Computed values

compound  space group  system  functional  remark  surface energy [J/m2]
gallium oxide(11$\bar{2}$0) slab  P6$_1$  -  r2SCAN  -  1.13
NbBO$_4$(101) slab  I4$_1$/amd  -  r2SCAN  -  0.90
LiAgZn4Al2O8 (201) surface  P2_1  -  r2SCAN  -  0.92
Lu$_2$WO$_6$(21$\bar{1}$) slab  P2/c  -  r2SCAN  -  1.07
TaNbO$_5$(012) slab  Pmc2$_1$  -  r2SCAN+rVV10  -  1.03
AgCd$_2$GaSe$_2$S$_2$(001) slab  Cm  -  r2SCAN+rVV10  -  0.44
Li$_2$Hf$_6$Os$_5$Cu$_2$Sb$_6$(100) slab  C2  a different cut  r2SCAN  may be polar  1.56
SrCaPd  Pnma  (101) surface  r2SCAN  -  0.53
Ni$_5$AlP(112) slab  P4/mmm  treated as non-magnetic  r2SCAN  -  1.74
clinopyroxene magnesium metagermanate(22$\bar{1}$) slab  C2/c  -  r2SCAN  -  1.17
TiWCo$_6$(111) slab  Fm$\bar{3}$m  -  r2SCAN  -  2.54
CuHg$_2$BS$_4$(102) slab  I$\bar{4}$  -  r2SCAN  -  0.29
Ag8Hg3HfSn3TcTe8Se8  C2  (201) surface  r2SCAN+rVV10  perhaps lowered by a distortion  0.43
AlVO$_3$(2$\bar{1}$$\bar{1}$3) slab  R$\bar{3}$  -  r2SCAN  -  1.77
LaBiO$_2$Te(105) slab  I4mm  -  r2SCAN+rVV10  -  0.84
CaFe$_3$Ti$_4$O$_{12}$(211) slab  Im$\bar{3}$  -  r2SCAN  perhaps lowered by a distortion  1.14